DFT results

| Crystal | Space group | Case | Method | Remark | Total spin magnetic moment of the cell [μB] | Largest local magnetic moment (spin contribution) [μB] |
|---|---|---|---|---|---|---|
| Ga2Al2P3Sb | P3m1 | Ge substituting for Al (next to 3 P and 1 Sb), 12.5% Ge | r2SCAN+D3(BJ) | doubtful: the moment doesn't fit the electron count, so bands are partly filled on this k-mesh | 0.556 | 0.089 |
| RhKO2 | R-3m, no. 166 | N replacing O, 12.5% N substitution | DFT-LDA | - | 0.978 | 0.305 |